Q: What does PBEsol + Kubo-Greenwood give for Ar randomly substituted for W in W in Im-3m (defect-to-lattice-site ratio 3.0:100, frozen ions, orientationally averaged) (remark: spin-orbit coupling, which is left out, would probably raise it)?
A: The residual resistivity ρ0 is 35.2 μΩ·cm and the concentration-normalised residual resistivity of the defects is 12 μΩ cm per % of sites.

Q: What does hybrid DFT (HSE06) give for a Si dangling bond (backed by two Si and one Ge) with added SH near the interface of HfO2/SiO2 on Si0.75Ge0.25(001) strained to Si (depth 0.5 Å in Si0.75Ge0.25 from interface 1, upper Si0.75Ge0.25(001)/SiO2 interface) (remark: one site in one model; shallow levels aren't counted; a lower structure may be missing; its depth differs with its charge)?
A: The equilibrium defect charge state across the full band gap of Si0.75Ge0.25 is 0.00 e.

Q: What does RPBE//rev-vdW-DF2 give for the reaction Al(iPr-amd)(CH3)2* → Al(CH3)2* + iPr-amd* on Al-terminated Ni2Al3(10-11) (iPr-amd: N,N'-diisopropylacetamidinate) (remark: this method puts whole depositions too far uphill)?
A: The energy of reaction with all species adsorbed separately is -1.02 eV.

Q: What does r²SCAN on HSE06 geometries give for Tc(Ti) in antiferrodistortive SrTiO3 (charge 0, spin 3/2, about C1 symmetry, nucleus: Tc with 6 O at 1.97 to 2.00 Å, part of the defect and with the most spin) (remark: not checked against measurements; some of the distortion may be the host's own; the sign means little, as η is near 1)?
A: The CQ(⁹⁹Tc) is 0.75 MHz.

Q: What does RPBE//r²SCAN+rVV10 give for the ligand transfer F* + NbCl5 → Cl* + NbFCl4, which hands Cl to a top Zn atom (originally bonded to 5 F) on (110)-oriented ZnF2 surface (1.65 nm² surface cell) (remark: not checked against measurements; the product has a lower form)?
A: The reaction energy from the separated reactants to the separated products is 0.12 eV and the energy of the desorbed gaseous product relative to its adsorbed state is -0.01 eV.

Task: estimate the G0W0@ωB97X-D3(BJ)//ωB97X-D3(BJ) result for gaseous AlMe(NH2)2 (name: diamido(methyl)aluminium) (remark: not checked against measurements).
Answer: binding energy of occupied level 8 counted down from the HOMO, degenerate levels counted once 16.2 eV, binding energy of occupied level 9 counted down from the HOMO, degenerate levels counted once 21.9 eV and binding energy of occupied level 10 counted down from the HOMO, degenerate levels counted once 25.9 eV

Task: estimate the binary-encounter-Bethe (BEB) theory on G0W0 levels//ωB97X-D3(BJ) result for gaseous Si(OH)(OMe)3 (name: hydroxytrimethoxysilane) (remark: not checked against measurements).
Answer: electron energy at which the ionization cross section peaks 84 eV

Q: What does DFT (r2SCAN) give for an O atom (bonded to 1 In and 2 Ga; 3.82 Å from the defect) at an O vacancy holding two H (charge +2; as one H on metal and a hydroxyl; the missing O was bonded to 1 In and 2 Ga; nearest metals Ga at 1.8 Å, Ga at 1.9 Å, In at 2.5 Å, Ga at 3.2 Å and Ga at 3.6 Å) in amorphous indium-gallium oxide (1:5 In:Ga) (remark: such values missed their lab check; a learned potential made the glass)?
A: The electric quadrupole coupling constant C_Q of the O-17 nucleus is 5.15 MHz and the electric field gradient asymmetry parameter is 0.48.

Q: What does r²SCAN+rVV10 give for Li/Si co-doped zinc-blende AlN (2.08% Li and 4.17% Si, as fractions of cation sites) (σ = 0, single SQS configuration, Al45Si2LiN48)?
A: The cell volume normalized per cation site is 20.72 Å3.

Q: What does ωB97M-V//ωB97X-D3(BJ) give for the gas-phase dissociation TePh2⁻ → TePh⁻ + Ph (remark: not checked against measurements; the ion is at best metastable)?
A: The D(0 K) is 0.57 eV.

Task: estimate the r²SCAN on r²SCAN+rVV10 geometries result for a C atom (in C12H9Co2O6; bonded to O and Co; C-O 1.14 Å, C-Co 1.77 Å; one of 3 alike) of reacted dicobalt hexacarbonyl tert-butylacetylene (split into C12H9Co2O6 (on N and Si) and H (on N)) on bare β-Si3N4(0001) (coverage 0.67 per nm²) (remark: the surface is metastable, as it has a lower form; other products may be lower).
Answer: Bader charge on C in the ground state 1.00 e and highest minus lowest initial-state C 1s core-level shift (CLS) among like atoms 0.26 eV

Q: What does DFT (r2SCAN) give for interstitial H in the near-interface region of the Al2SiO5/GaN(0001) system (2.5 Å into the amorphous Al2SiO5 from interface 1, the Ga face, (0001), of GaN against Al2SiO5, bonded to 1 O at charge +1, bonded to 1 Al + 1 Si at charge -1, Fermi level at the VBM of GaN, against H2 molecules) (remark: one site in one model; includes a wider rearrangement of the stack; not checked against measurements)?
A: The E_f (q = -1) is 3.14 eV.

Task: estimate the r²SCAN+rVV10 result for the etch step (*Ge)GeBr3 + H2O(g) → *GeH + GeBr3(OH)(g) (H2O breaking the last Ge-Ge back bond) on H-Ge(111) surface with each top Ge atom singly terminated (1.25 nm² surface cell).
Answer: change Δp in the outward component of the cell's electric dipole moment from the starting surface to the activated complex 0.64 e Å, Hirshfeld partial charge on the reacting oxygen in the transition state -0.16 e, Hirshfeld partial charge on the reacting hydrogen in the transition state 0.07 e and change in outward dipole moment per cell after the reaction step and removal of any gaseous product, relative to the surface before the step 0.41 e Å

Q: What does HISS give for a Si dangling bond (backed by three O) with added Br near the interface of SiO2 on Si0.75Ge0.25(110) strained to Si (4.3 Å from interface 2 on the amorphous SiO2 side) (remark: one site in one model; the site was built around H, so may be tight; a lower structure may be missing; not checked against measurements)?
A: The ΔE(passivation) with Br2 molecules as the source or sink of atoms, for εF at midgap in Si0.75Ge0.25 (negative values exothermic) is -2.62 eV and the reaction energy of passivation by HBr with 1/2 H2 released (negative if exothermic), EF at mid-gap of Si0.75Ge0.25 is -2.05 eV.

Q: What does DFT (r2SCAN) give for interstitial C in CoTi in Pm-3m (most stable site, C next to 2 Co and 4 Ti) (remark: run without spin, though r2SCAN and PBEsol would make the crystal ferromagnetic)?
A: The minimum C-Co distance is 1.90 Å, the minimum C-Ti distance is 2.05 Å and the shortest distance from C to any Co site of the undistorted host lattice is 1.48 Å.

Task: estimate the DFT (r2SCAN) result for Be on C's site in Mo2C in Pbcn (rich limits set by the pure elements or spontaneous vacancies, ignoring other compounds) (remark: not checked against measurements).
Answer: Be impurity formation energy in the Mo-rich limit, referenced to bulk Be 1.45 eV and Be impurity formation energy in the C-rich limit, referenced to bulk Be 1.95 eV

Q: What does DFT-PBEsol give for the band of the bend of CH bonded to two C and Rh (mixed with the C-C stretch of CH bonded to two C and Rh; the 4th highest in wavenumber of 6 such; one mode per cell) at the reacting site after the step RuCp2 → Ru(C5H5)* + C5H5* on bare (111)-oriented Rh (cell area 1.0 nm²) (remark: such values missed their lab check in r2SCAN+rVV10; the product may have lower forms)?
A: The harmonic frequency is 937 cm-1.

Q: What does ωB97M-V/C-PCM//B3LYP-D4 give for the Ge–O scission reaction between HF and a water-solvated germanium silicate cluster (GeF3-OSi(OH)3) (with 3 extra explicit water molecules and 1 M etchant, via an associative route) (remark: this method missed its lab check)?
A: The ΔG of the reactant complex vs. separated reactants (25 °C) is 27.5 kJ mol⁻¹, the free energy of intermediate 1 (adduct) at 25 °C with respect to the separated reactants is -4.7 kJ mol⁻¹, the relative Gibbs energy of TS2 (Ge-F formation and H transfer, 25 °C, separated reactants = 0) is -3.3 kJ mol⁻¹, the relative free energy at 25 °C of the adduct formed as the second intermediate, with the sum of the isolated reactants set to zero is -39.2 kJ mol⁻¹, the relative Gibbs energy of intermediate 3 (adduct, 25 °C, separated reactants = 0) is -48.4 kJ mol⁻¹ and the TS4 free energy referenced to the infinitely separated reactants (Ge–O bond rupture and H transfer, 25 °C) is 1.5 kJ mol⁻¹.

Q: What does r²SCAN+rVV10 give for lead atom replacing tungsten in a free-standing 2H-WSe2 monolayer (remark: such values missed their lab check)?
A: The (-/2-) double acceptor level above the valence band is 1.76 eV, the (-/2-) double acceptor level below the conduction band is -0.06 eV and the absolute (-1/-2) transition level (vacuum level = 0) is -3.58 eV.

Task: estimate the rev-vdW-DF2//r²SCAN+rVV10 result for the reaction Zn-O-H* + SiCl4 → Zn-O-SiCl3* + HCl (next cycle's ligand exchange; following O-H* + ZnMe2 → O-ZnMe* + CH4 and then O-ZnMe* + H2O → O-Zn(OH)* + CH4; the grafted Zn is bonded to one O and one OH of the surface) on low-cristobalite SiO2(101) carrying 4.9 single (Q³) SiOH groups per 100 Å² (1.63 nm² supercell) (remark: not checked against measurements; other bonds change too).
Answer: reaction energy from separated reactants to separated products -0.53 eV, ΔE_rxn from separated reactants to products still adsorbed on the surface -0.70 eV and energy change on desorption of the product molecule (adsorbed → gas) 0.17 eV

Task: estimate the hybrid DFT (HSE06) result for Cl on O's site next to Zr on Al's site in α-Al2O3 in R-3c (charge 0, spin 1, about C1 symmetry, nucleus: Al with 5 O at 1.77 to 2.04 Å and 1 Cl at 2.11 Å, 4.0 Å from the atom with the most spin) (remark: the ground state is unsure; the isotropic part lacks core polarization).
Answer: smallest-magnitude principal component of A(²⁷Al) 32.8 MHz, aluminum-27 A-tensor principal value ranked second by magnitude 32.9 MHz and aluminum-27 A-tensor principal value with the largest magnitude 37.9 MHz

Q: What does HSE06 ΔSCF on r²SCAN+rVV10 geometries give for an O atom (bonded to H and O, and to Hf of the surface) of intact adsorbed H2O2 on aminated monoclinic HfO2(001) slab with 3.8 NH2 and 3.8 OH per nm², both in bridge sites (coverage 0.95 × 10¹⁴ cm⁻²) (remark: its lab check passed, but had no case like this; the surface is metastable, as it has a lower form; less sure, as electrons probably drifted into a level that the hole pulls down)?
A: The EB(O 1s) (adsorbate-free surface E_vac = 0, calibrated to one experimental line) is 538.92 eV and the XPS chemical shift of O 1s from the substrate component is 4.22 eV.

Q: What does r²SCAN+rVV10 on rescaled rev-vdW-DF2 geometries give for migration of the S atom deeper into ScSi at its Sc-terminated (010) surface (axes c < a < b, 1.7 S atoms/nm², from its most stable site up to 2.15 Å deep to that 2.15 to 4.3 Å deep) (remark: not checked against measurements; run without spin, though it may be magnetic; metastable, as a structure with a displaced host atom lies over 1 eV lower; a whole plane shifted sideways, so it may depend on the slab's size; a lower route may have been missed; the saddle leads to a state with a displaced host atom; not the effective barrier, as the route passes a lower minimum that would trap the atom)?
A: The ETS − EIS without zero-point energy is 0.02 eV.

Q: What does LAK on r²SCAN geometries give for an H atom (neighbours Ga at 1.59 Å (which has 3 O), Ga at 1.92 Å (4 O); nearest O at 2.36 and 2.48 Å) at an O vacancy holding two H (charge 0; as two H on metals; the missing O was bonded to 2 Ga and 1 Zn; nearest metals Ga at 1.6 Å, Ga at 2.1 Å, Zn at 2.1 Å, Ga at 3.2 Å and In at 3.5 Å) in amorphous 10:1:1 indium-gallium-zinc oxide (remark: such values missed their lab check, which had only other elements; a learned potential made the glass; includes a lasting rearrangement of the glass)?
A: The nuclear quadrupole coupling constant C_Q of ²H is 0.088 MHz and the electric field gradient asymmetry parameter is 0.11.

Q: What does PBEsol on r²SCAN geometries give for dissolved Ca in Ta in Im-3m (remark: the same calculation in r2SCAN missed its lab check on differences between solutes; may not be converged with the cell's size; this route is in doubt)?
A: The Q_vac (equilibrium, from the most stable site) is 3.19 eV.

Task: estimate the r²SCAN with a full core hole result for an O atom (neighbours Zn at 1.99 Å (which has 3 O), Ga at 1.99 Å (5 O), Ga at 2.05 Å (5 O), In at 2.20 Å (6 O); 2.74 Å from the defect) at an O vacancy (charge 0; the missing O was bonded to 1 Ga and 2 Zn; nearest metals Ga at 1.5 Å, Zn at 1.7 Å, Zn at 1.9 Å, Ga at 2.7 Å and Ga at 2.7 Å) in a-InGaZnO4 (cooling rate 270 K/ps) (remark: such values missed their lab check; a learned potential made the glass; includes a lasting rearrangement of the glass).
Answer: chemical shift of the O K absorption edge onset vs. the same atom with the defect absent 0.20 eV and O K-edge absorption centroid shift relative to the same atom without the defect -0.40 eV

Task: estimate the r²SCAN+rVV10 result for a surface Si atom (bonded to 4 Ni and Si, and to O of the adsorbate; level with the adsorbate-free surface's top heavy atom) beside intact adsorbed Cr(CO)6 on clean (010)-oriented NiSi surface (Pnma convention, b shorter than a and c) (coverage 0.89 × 10¹⁴ cm⁻²) (remark: the thin slab distorts; the surface is metastable, as it has a lower form; at best metastable, as a reacted form is lower).
Answer: distance from Si to its nearest bonded Ni neighbour 2.26 Å, maximum bond distance r_max(Si–Ni) 2.40 Å, bond length d(Si-Si) 2.51 Å and bond length between surface Si and adsorbate O 1.68 Å

Q: What does RPBE on rescaled rev-vdW-DF2 geometries give for diffusion of subsurface H toward the Mo(100) surface (H adlayer at 10.1 at./nm² (8 at./cell), only the most weakly held atom starting below the surface, from its energetically preferred site within a depth of 2.15 Å to its preferred surface site) (remark: not checked against measurements; the saddle leads to a state with another adatom moved)?
A: The overall energy barrier without zero-point correction is 0.01 eV.

Task: estimate the LAK on r²SCAN geometries result for ZnTe (F-43m) with 6.25% of the Zn atoms replaced by Ga (1.1×10²¹ cm⁻³) (periodic doping, neutral charge state, lattice vectors held at pristine r2SCAN+rVV10 values, SOC off) (remark: not checked against measurements; its carriers are neither clearly free nor bound).
Answer: height of the L valley above the bottom of the conduction band in the pure host 0.256 eV

Q: What does ωB97M-V//ωB97X-D3(BJ) give for the gas-phase dissociation P(NH2)(OtBu)2 → P(NH2)(OtBu) + OtBu (remark: not checked against measurements)?
A: The ΔE_diss(0 K) is 3.92 eV.

Task: estimate the r²SCAN-D4/SMD//B3LYP-D4 result for the aqueous-phase hydrolysis of the Si-Ge linkage by water in the Si(OH)F2-GeH3 cluster representing SiGe (pure water, 3 explicit water molecules added, via the associative pathway) (remark: this method missed its lab check; in ωB97M-V/SMD it lies below a neighboring minimum, so is no barrier from that side).
Answer: G_rel of the 3rd TS (2 H transfers, T = 25 °C, separated reactants as reference) 29.0 kJ mol⁻¹

Task: estimate the ωB97M-V//ωB97X-D3(BJ) result for the gas-phase dissociative electron attachment e⁻ + Ga(NH2)(NHtBu)2 → Ga(NHtBu)2 + NH2⁻ (remark: not checked against measurements).
Answer: thermochemical reaction threshold ΔE(0 K) 3.12 eV